First-principles data

Formula; System; Theory; Remark; Result
fragmentation of surface-bound Co(CO)3(NO) into Co(CO)2(NO) and CO adsorbates on Si-terminated CoSi2(111) after preadsorption of 5.4 × 10¹⁴ Co atoms/cm²; supercell area of 1.12 nm²; harmonic transition-state theory on rev-vdW-DF2; "this method missed its lab check on clean surfaces' barriers; an adsorbed state may be short-lived; it may split as it lands; no saddle was found on the path; may be too fast, as any rise to the separated fragments isn't counted"; "log10 of the rate constant of the forward reaction in s⁻¹ at 200 °C 12.6; log10 of the rate constant of the forward reaction in s⁻¹ at 300 °C 12.8; log10 of the rate constant of the forward reaction in s⁻¹ at 400 °C 12.9"
O vacancy near the interface of ZrO2/SiO2 on the (001) surface of Si; depth 0.1 Å into a-ZrO2 from the second SiO2–ZrO2 interface (interface 3), mixed 1 Si + 2 Zr coordination; TASK; "one site in one model; a metastable level in HSE06; a lower structure may be missing; the same calculation in HSE06 missed its lab check"; E_t − E_v (+2/+1), Si 0.92 eV
In-Ga-Zn oxide (amorphous, 1:4:1 metal atomic ratio); "O atom (bonded to 2 Ga and 1 Zn; 3.82 Å from the defect) at an O vacancy holding one H (charge +1; as H on metal; the missing O was bonded to 1 In, 1 Ga and 1 Zn; nearest metals Ga at 2.1 Å, Zn at 2.1 Å, In at 2.7 Å, Ga at 2.7 Å and Zn at 3.1 Å)"; LAK on r2SCAN geometries; "such values missed their lab check; a learned potential made the glass"; ¹⁷O QCC (C_Q) 5.79 MHz
a-Sn-Zn-O (Sn:Zn = 1:1) containing an H_i defect; S5 (155-atom structural model); HISS; "a learned potential made the glass; not checked against measurements"; "E_c − E(+1/-1) between the ground-state sites of the two charge states (q = -1: hydride only) -0.65 eV; CTL (+1/-1) depth from the CBM, most stable site at each charge -0.40 eV"
Si(111), with one OH on each top Si atom; ordered monolayer of the aminosilane C8H21NSi (O-H* + R-SiMe2(NMe2) → O-SiMe2R* + HNMe2, R = butyl); rev-vdW-DF2; "not checked against measurements; a small difference, which magnifies errors"; "differential reaction energy per molecule from 2.23 to 2.61 molecules/nm² (negative = favorable) -0.9 eV; differential reaction energy per molecule from 2.61 to 3.13 molecules/nm² (negative = favorable) 1.0 eV"
Si0.5Ge0.5(100) with Si–OH and Ge–H on every dimer, alternating sides along the dimer row; "F atom (bonded to Si of the surface; F-surface Si 1.61 Å; one of 2 alike) of reacted ClF3 (split into Cl (on Si) and 3 × F (on Si)), adsorbed at a surface density of 0.82 × 10¹⁴ per cm²"; HSE06 ΔSCF on r2SCAN+rVV10 geometries; "not checked against measurements; one random arrangement of the alloy; other products may be lower"; F 1s BE shift from the 3-atom average of F bonded to Cl in gas-phase ClF3 -3.73 eV
amorphous In-Ga-Zn oxide (In:Ga:Zn = 1:3:2); "Zn atom (bonded to 4 O; 3.20 Å from the defect) at an O vacancy (charge +2; the missing O was bonded to 2 In and 1 Ga; nearest metals In at 2.2 Å, Ga at 2.8 Å, In at 3.0 Å, Zn at 3.2 Å and Ga at 3.3 Å)"; LAK on r2SCAN geometries; "such values missed their lab check; a learned potential made the glass"; ⁶⁷Zn quadrupole coupling C_Q (eQV_zz/h) 31.1 MHz
Ga2O3 with an amorphous structure; "Ga atom (neighbours O at 1.90, 1.91, 1.97 and 2.05 Å; H at 1.57 Å; nearest metal Ga at 3.04 Å; 1.57 Å from the defect) at interstitial H (charge -1; as H on metal; nearest metals Ga at 1.6 Å, Ga at 2.5 Å, Ga at 3.0 Å, Ga at 3.2 Å and Ga at 3.3 Å)"; r²SCAN; "not checked against measurements; a learned potential made the glass; usually not the lowest form at this charge; includes a lasting rearrangement of the glass; without the cell's charged background, about 0.2 eV higher per unit of positive charge; with the core hole its sign may differ"; "initial-state Ga 1s core-level shift (CLS) from the mean Ga binding energy in the defect-free film -0.55 eV; defect-induced initial-state shift in the Ga 1s binding energy of the same atom -0.76 eV"
gaseous P(SMe)3; name: tris(methanethiolato)phosphine; binary-encounter-Bethe (BEB) theory on G0W0 levels//ωB97X-D3(BJ); this method missed its lab check; maximum total ionisation cross section by electron impact 26.0 Å²
diamond(100)-(2×1), with one H on each dimer atom, after replacing 11.9 H per nm² by Cl; reaction H(surface) + 1/2 Cl2(g) → Cl(surface) + 1/2 H2(g), 1.01 nm² supercell; rev-vdW-DF2//r2SCAN+rVV10; r2SCAN+rVV10 missed its lab check on metals; mean energy of reaction for building up this coverage from zero 0.54 eV
Ga-doped polar orthorhombic Hf0.5Zr0.5O2 (Pca2₁) with Ga on 12.5% of cation sites and charge-compensating vacancies on 3.12% of O sites; (001)-oriented film at -2% epitaxial strain, biaxial, one Hf14Zr14Ga4O62 special quasirandom structure, uniform switching in which polar layers become spacers and vice versa; HSE06 on r2SCAN+rVV10 geometries; -; calculated energy band gap (at the transition state) 4.85 eV
amorphous indium gallium oxide with an atomic In:Ga ratio of 2:1; "Ga atom (bonded to 5 O; 3.07 Å from the defect) at an O vacancy (charge 0; the missing O was bonded to 2 In and 1 Ga; nearest metals Ga at 1.6 Å, In at 1.9 Å, In at 2.6 Å, Ga at 3.1 Å and In at 3.6 Å)"; HSE06 on r2SCAN geometries; "such values missed their lab check; a learned potential made the glass"; ⁷¹Ga quadrupole coupling C_Q (eQV_zz/h) -12.2 MHz